We ran r2SCAN+U on MgFeO2 (Pmmn) and found that its largest local moment is 3.45 μ_B, its μ_0M_s is 0.00 T and its energy change from FM to the most stable non-FM ordering is -12 meV per magnetic atom.
When LaZrO3 (Pnma) is calculated with r2SCAN, the shear modulus is 58 GPa and the Young's modulus E is 157 GPa.
When Sc3WRe5 (R-3m) is calculated with PBEsol, the volumetric mass density is 13.53 g/cm^3, the ΔE vs. competing phases is -4 meV/atom and the density of states at the Fermi energy is 0.57 per eV per atom.
We ran r2SCAN on the (0001) surface of Ga4V7O16 (R-3m) and found that its r2SCAN molecular adsorption energy of H2 is -0.13 eV.
When CrB-type NiB is calculated with r2SCAN, the volumetric mass density is 7.30 g/cm^3, the ΔE vs. competing phases is 2 meV/atom, the cohesive energy (E_coh) is 5.64 eV per atom and the density of states at the Fermi energy is 0.26 per eV per atom. In experiments on NiB (Cmcm), the density is 7.13 g/cm³ (CrB type).
We ran r2SCAN+rVV10 on the (0001) surface of GaS (R-3m) and found that its γ_surf is 0.13 J/m2.
We ran r2SCAN on Mg2V4B10F (C2/m) and found that its formation energy per atom is -0.82 eV per atom.
We ran r2SCAN on the (001) facet of NaW5ReAsTe7 (P1) and found that its r2SCAN molecular adsorption energy of CH4 is -0.15 eV.